First-principles data

crystal	symmetry	method	remark	result
orthorhombic Sc3SeO2	Immm	HSE	without LO-TO splitting	highest-frequency Γ mode without LO–TO splitting 390 cm-1
orthorhombic TeO3	Pnna	PET-OMAD-S (machine-learned potential)	-	ΔE relative to R-3c 2.93 meV/atom
tetragonal ordered LiIn0.5Ga0.5Te2	I-42m	GGA-PBEsol	doubtful	low-frequency dielectric constant 10.6
tetragonal AgAlSnS4	I-4	HSE	without LO-TO splitting	highest-frequency Γ mode without LO–TO splitting 450 cm-1